At the LDA level, triclinic C10H6Br2AgI4N2 in P-1, triclinic (P = 2 GPa) shows an average volume per atom of 15.3 Å^3/atom.
At the r²SCAN level, monoclinic TiSi2O6 in C2, monoclinic (uniaxially strained by +3.6% along [010]) shows a longest center-to-vertex distance in the O coordination polyhedron of 1.808 angstrom.